Simulation summary

Sc2NiS [Cmcm] by r²SCAN+rVV10 -> average volume per atom 17.0 Å^3/atom
AcIr2Sn2 [P4/nmm, No. 129] by DFT-r2SCAN -> crystallographic density Dx 12.43 g cm⁻³, energy above the lowest-energy combination of other phases -57 meV per atom, cohesive energy Ec 5.52 eV per atom, density of states at the Fermi level 0.55 per eV per atom
CaLaN4 [C2] by DFT-r2SCAN -> electrical resistivity due to phonon scattering at 300 K in the direction of highest conductivity (r²SCAN plus any spin-orbit coupling correction) 16.66 μΩ·cm
TiTa4B6 [Cmmm, No. 65] by DFT-r2SCAN -> average volume per atom 10.5 Å^3/atom
Y2CrO6 [I-42m, No. 121] by DFT-HSE06 -> calculated smallest direct gap 3.96 eV, calculated band gap with SOC 3.69 eV
ZrMn6Sn6 [P6/mmm, No. 191] by r²SCAN+DMFT at 600 K with a fixed double counting, paramagnetic, with an assumed rate for phonons -> dc resistivity ρ at T = 600 K (DMFT) 214 μΩ·cm, Seebeck coefficient S at T = 600 K from dynamical mean-field theory -1.5 μV/K
Bi3VO7 [P-1, No. 2] by r²SCAN+rVV10 -> highest AO figure of merit for longitudinal acoustic waves 27.00 10⁻¹⁵ s³/kg, maximum Brillouin figure of merit n⁷p²/(ρv) 735 10⁻⁹ m² s/kg, dn_avg/dP 19.07 10⁻³ per GPa, maximum stress-optic coefficient 11.33 per TPa
Sc2SBr2 [P3m1, No. 156] by rev-vdW-DF2 -> magnetization M 0.00 μ_B/atom
GdYV2O8 [I-4m2, No. 119] by r²SCAN+U (remark: the magnetic order is undecided) -> highest magnetic moment on any atom 6.87 Bohr magnetons, saturation magnetisation μ_0M_s 0.50 T, magnetic energy difference ΔE = E_other − EFM (lowest-energy other order) 0.0 meV per magnetic atom
alpha-Na2PtO3 by HSE06, with r²SCAN's spin-orbit correction -> calculated photodiode band gap 3.19 eV
Heusler Rh2NiSn, (110) facet by DFT-r2SCAN -> γ_surf 1.57 J m-2
MnTaO4 [P21/c, No. 14] by DFT-r2SCAN -> average volume per atom 11.1 Å^3/atom